First-principles data

## normal spinel Mg2SnO4 (space group Fd-3m)
DFT-PBE results
K_0: 140 GPa

## ordered In₀.₅Ga₀.₅S (space group R3m, rhombohedral)
PBE+D3(BJ) results
K_0: 32 GPa

## ordered Ga₀.₅Al₁.₅BAs₃ (space group P31m, trigonal)
DFT-PBEsol results
K_0: 85 GPa

## Na₆AgAuO₂ (sodium silver gold oxide) (space group Fm3̄m, cubic)
SevenNet-l3i5+D3(BJ) (machine-learned potential) results
K_0: 35 GPa

## Ga3Al2P2As3 (space group Imm2)
PET-OMat-S (machine-learned potential) results
K_0: 68 GPa

## Co5Pd3N2 (space group I4/mmm)
PET-OMat-S (machine-learned potential) results
K_0: 187 GPa

## ordered Sc₀.₆Ga₀.₄N (space group C2/m, monoclinic)
DFT-PBEsol results
K_0: 212 GPa

## Pd₂Cu₃ intermetallic (space group R3̄m, rhombohedral)
EAM (force field) results
K_0: 152 GPa

## ordered Sn₀.₂₅Ge₀.₃₇₅Si₀.₃₇₅ (space group Cm, monoclinic)
DFT (LDA) results
K_0: 68 GPa

## CaNiZnP₂ (calcium nickel zinc phosphide) (space group I4̄m2, tetragonal)
PET-OMat-S (machine-learned potential) results
K_0: 72 GPa

## ordered HfS₁.₅Se₀.₅ (space group Cm, monoclinic)
rVV10 results
K_0: 39 GPa

## Si₂As₃PO₁₄ (space group P1, triclinic)
MACE-MPA-0 (machine-learned potential) results
K_0: 123 GPa